Simulation summary

Compound & Symmetry & System & Theory & Cell volume per atom [Å^3/atom] \\
\hline
Fe2Pt3Co7 & C2/m & - & SevenNet-l3i5 (machine-learned potential) & 12.2 \\
Cu2Ga4S6IBr & P1 & at 1.5 GPa & r2SCAN meta-GGA & 21.5 \\
PdO2F5 & P1, No. 1 & at 1.5 GPa & DFT-LDA & 10.9 \\
NbMoPt6 & P4/mmm, No. 123 & - & r2SCAN meta-GGA & 15.6 \\